DFT results

CdZnSSe (space group P3m1), -1% biaxial strain in the (0001) plane | PBEsol | harmonic average of the effective mass of holes over crystal directions: 0.251 m_e | total energy per atom referenced to zero strain: 1.722 meV per atom | mean in-plane stress σ∥ (positive = tensile): -1.014 GPa
ScBa2NbO6 (space group P4/mmm) | PBEsol (remark: doubtful) | harmonic average of the effective mass of holes over crystal directions: 1.545 m_e
ZrTiCl8 (space group P2), +1.5% biaxial strain in the (001) plane, other dimensions held | r²SCAN+D3(BJ) (remark: doubtful) | harmonic average of the effective mass of holes over crystal directions: 2.008 m_e
HfGeSiO6 (space group P2) | PBEsol (remark: doubtful) | harmonic average of the effective mass of holes over crystal directions: 2.471 m_e
InGa3Se3S (space group P3m1), -2% biaxial strain in the (0001) plane | PBEsol | harmonic average of the effective mass of holes over crystal directions: 0.294 m_e
Ag6STeCl2 (space group C2) | PBE | harmonic average of the effective mass of holes over crystal directions: 0.356 m_e
H4MgZnO4 (space group C2/m) | LDA+U (remark: doubtful) | harmonic average of the effective mass of holes over crystal directions: 1.308 m_e
Ga7PAs6 (space group R3m), -3.6% biaxial strain in the (0001) plane, other dimensions held | PBE+D3(BJ) | harmonic average of the effective mass of holes over crystal directions: 0.126 m_e